{"formula": "PdNi6", "sg": "Immm", "case": "+1.6% biaxial strain in the (010) plane", "xc": "PBE", "net magnetization [μ_B/atom]": 0.61}
{"formula": "FeCoB2", "sg": "P21/m, #11", "case": "(010)-plane biaxial strain: +2.4%", "xc": "vdW-DF-C09", "net magnetization [μ_B/atom]": 0.00}
{"formula": "CuNiO2", "sg": "P2/m, #10", "case": "lattice fixed to that of MnNiO2", "xc": "PBE", "net magnetization [μ_B/atom]": 0.00}
{"formula": "Co9Pd5", "sg": "P3m1", "xc": "r2SCAN", "net magnetization [μ_B/atom]": 1.30}